DFT results

| crystal | system | functional | remark | ¹⁷O a_iso [MHz] | ¹⁷O HFC tensor principal value of least magnitude [MHz] | principal ¹⁷O hyperfine coupling constant of intermediate magnitude [MHz] | principal ¹⁷O hyperfine coupling constant of largest magnitude [MHz] |
|---|---|---|---|---|---|---|---|
| amorphous InGaZnO₄ with a low mass density of 4.75 g cm⁻³ | O atom (neighbours Zn at 1.92 Å (which has 4 O), Zn at 1.95 Å (4 O), In at 2.04 Å (2 O); 3.54 Å from the defect) at an O vacancy holding one H (charge 0; as H on metal; the missing O was bonded to 2 In and 1 Ga; nearest metals Ga at 1.8 Å, In at 2.0 Å, In at 3.0 Å, Zn at 3.1 Å and In at 3.8 Å) | LAK on r2SCAN geometries | not checked against measurements; a learned potential made the glass; this form is never the stable one in HSE06 | -64.0 | -42.0 | -42.0 | -109 |